Computed values

[r²SCAN] F at the Σ5 (210)[001] symmetric tilt grain boundary in bcc Mo, one solute atom per 0.89 nm² (remark: only its sign was checked against measurements): Rice-Wang change in the work of separation per solute atom (negative if embrittling) (solute left where the cleavage finds it) = -3.10 eV, change in the work of separation per area (solute left where the cleavage finds it) = -0.56 J/m²
[r²SCAN] Ga at the Σ13 (320)[001] symmetric tilt grain boundary in fcc Cu, Γ = 1/0.69 atoms/nm² (remark: only its sign was checked against measurements): Rice-Wang change in the work of separation per solute atom (negative if embrittling) (solute at its most stable site on either fracture surface) = -0.31 eV, change in the work of separation per area (solute at its most stable site on either fracture surface) = -0.07 J/m²
[PBEsol] Si substituting for Al at the coincidence interface of Al-terminated θ-CuAl2(001) with N-terminated WC-type TaN(0001), one solute atom per 1.08 nm², matched at 3:15 surface cells, rotated by 15°, TaN strained by 0.1% and -3.7% (remark: the same calculation in r2SCAN missed its lab check; an idealized interface, with no sites tried inside the TaN; may depend strongly on the coverage; the conductor would break within itself first; the fracture surfaces are metastable): Rice-Wang change in the work of separation per solute atom (negative if embrittling) (solute on the CuAl2 fracture surface) = -0.05 eV